DFT results

TiVPd8 [P4/m] was studied in r2SCAN, where its enthalpy of formation equals -0.37 eV per atom.
Pb2Ni2BaO7 [I4/mmm] was studied in r2SCAN+rVV10 (remark: not the ground state), where its enthalpy of formation equals -1.39 eV per atom.
SnGe6Si [I-4] (biaxial ε_∥ = +1%, (001) plane) was studied in PBEsol, where its lowest zone-centre optic mode frequency (negative when imaginary) equals 67.95 1/cm.
Within r2SCAN, Ga4Ta4ScHf3 [I4mm] is found to have an enthalpy of formation of -0.40 eV per atom.